{"formula": "amorphous InGaZnO4", "case": "Zn atom (bonded to 4 O; 3.71 Å from the defect) at interstitial H (charge -1; as a hydroxyl; nearest metals Ga at 2.2 Å, Zn at 2.3 Å, Ga at 2.7 Å, Ga at 2.7 Å and In at 3.0 Å)", "xc": "r2SCAN", "remark": "such values missed their lab check; a learned potential made the glass; metals trap two of the electrons, and in HSE06 such forms are almost never as stable as charge +1", "quadrupole coupling C_Q of ⁶⁷Zn [MHz]": -25.3, "field-gradient asymmetry η": 0.66}
{"formula": "amorphous mixed oxide of indium, gallium and zinc in the atomic proportions 5:1:6", "case": "Zn atom (bonded to 4 O at 1.88 to 2.07 Å), defect-free, melt-quenched sample 4", "xc": "r2SCAN", "remark": "such values missed their lab check; a learned potential made the glass", "quadrupole coupling C_Q of ⁶⁷Zn [MHz]": -26.0, "field-gradient asymmetry η": 0.66}
{"formula": "amorphous In-Zn oxide (In:Zn = 1:3)", "case": "Zn atom (bonded to 4 O; 3.50 Å from the defect) at interstitial H (charge +1; as a hydroxyl; nearest metals Zn at 2.3 Å, Zn at 2.4 Å, Zn at 2.4 Å, Zn at 2.6 Å and Zn at 2.6 Å)", "xc": "r2SCAN", "remark": "such values missed their lab check; a learned potential made the glass", "quadrupole coupling C_Q of ⁶⁷Zn [MHz]": -19.5, "field-gradient asymmetry η": 0.86}